Simulation summary

Compound, Space group, Case, Theory, Formation energy from the elements [eV/atom], observed
Mn2GaC MAX phase, -, -, r2SCAN+rVV10, -0.2, -
hexagonal CeNiIn, P-62m, -, r²SCAN, -0.5, -
hexagonal EuGaGe, P63/mmc, -, r²SCAN, -0.7, -
monoclinic Ca3PdV4(PO4)8, C2/m, -, r2SCAN+U, -2.6, -
triclinic Ag6Cd2Sn, P-1, -, r2SCAN+rVV10, 0.0, -
tetragonal Ba2PdO4, I4/mmm, NM calculation, r²SCAN, -2.0, -
orthorhombic V2IrB2, Pnnm, -, PBEsol, -0.7, -
monoclinic Ca7Ag16BSe16, Cm, -, HSEsol, -0.8, -
Hf8Ge(CN2)15N2, P1, -, r2SCANh, -0.6, -
NiAs-type PtSn, P63/mmc, -, r²SCAN, -0.6, "formation enthalpy -117 kJ/mol (NiAs type, 298 K)"
SnO, Cmce, -, vdW-DF3-opt2, -1.3, "SnO (P4/nmm): formation enthalpy -68.4 kcal/mol (single crystal, 298 K)"
orthorhombic FeCo6Al5, Cmmm, -, r²SCAN, -0.5, -
monoclinic ScWO4, P2/c, -, r2SCAN+U+rVV10, -2.9, -
monoclinic Cu16Hg7BeGe8S32, Cm, -, r2SCANh, -0.4, -
Ba15SrTi24O64, Cm, -, r²SCAN, -3.3, -
orthorhombic Sc4Sb3S, Cmmm, -, r2SCAN+rVV10, -1.3, -
MgCo16Ru47, Cm, -, r²SCAN, 0.1, -
orthorhombic Pd3CuGa, Cmcm, -, r2SCAN+rVV10, -0.5, -
orthorhombic SrSbO2Cl, Cmcm, -, r2SCAN+rVV10, -2.4, -
Pt3Ag2, R-3m, -, r²SCAN, 0.0, -
orthorhombic CsTmZnSe3, Cmcm, -, r2SCAN+rVV10, -1.7, -
tetragonal La16VSi11, P-4, -, r²SCAN, -0.6, -
monoclinic Lu6Ge4O17, P2/c, -, r²SCAN, -3.0, -
orthorhombic HgCdAsI, Pmma, -, r2SCAN+rVV10, -0.3, -
tetragonal Cu2MgSiTe4, I-42m, -, HSE06, -0.4, -
orthorhombic Nb2N3, Pnma, -, r²SCAN, -1.1, -
triclinic Mg4Al3Os(HPO4)4(PO4)4·8H2O, P1, -, r²SCAN, -2.0, -
Y2Cd3Si, Pmc21, -, r²SCAN, -0.4, -
tetragonal MnPd2Cd, I4/mmm, -, r²SCAN, -0.5, -
NbIrB3, Cmcm, -, r²SCAN, -0.5, -
triclinic Sr16WSi7O32, P1, -, r2SCAN0, -3.2, -
Mg4Mo2O9, P-3c1, -, r2SCAN+rVV10, -2.6, -